DFT results

Mo3TeS5 (space group Cmc21) was studied in r2SCAN+rVV10, where its formation energy equals -0.86 eV per atom. KCa3Dy2Ru6Si6 (space group P4mm) was studied in r2SCAN, where its formation energy equals -0.74 eV per atom. MgSc₃Sb₃Te (space group P4/mmm, tetragonal) was studied in r2SCAN, where its formation energy equals -1.05 eV per atom. Within r2SCAN+rVV10, Sn₂SbTe (space group P4/nmm, tetragonal) is found to have a formation energy of -0.13 eV per atom. MgB₁₆N₁₆ (space group P3m1, trigonal) was studied in r2SCAN, where its formation energy equals -1.20 eV per atom. Ag2PbTe3 (space group P-3m1) was studied in r2SCAN+rVV10, where its formation energy equals -0.12 eV per atom. Ba3Ni2Ge2S3 (space group I4/mmm) was studied in r2SCAN+rVV10, where its formation energy equals -1.41 eV per atom. Within r2SCAN, Au₂Ir₂RhZr (space group C2/m, monoclinic) is found to have a formation energy of -0.46 eV per atom. In₂₃MnAs₈Se₂₃Br (space group Cm, monoclinic) was studied in r2SCAN+rVV10, where its formation energy equals -0.58 eV per atom. TiMgTeO₆ (space group P4₂nm, tetragonal) was studied in r2SCAN, where its formation energy equals -2.34 eV per atom. Within r2SCAN+rVV10, Sc₃K₆Sb₇Se₁₈ (space group P3̄1m, trigonal) (non-spin-polarized) is found to have a formation energy of -1.01 eV per atom. HgZn2Al3 (space group P63/mmc) was studied in r2SCAN, where its formation energy equals 0.10 eV per atom.